Computed values

r²SCAN+D3(BJ) predicts that As8Te9 (space group R-3m) (remark: doubtful: it includes the strain energy of another functional's geometry) has a heat of formation of 0.03 eV per atom.
HSE06@PBE predicts that ordered Al0.5Ga0.5N (space group P3m1) (biaxially strained by -1% in the (11-20) plane) has a calculated direct gap Eg,dir of 4.324 eV.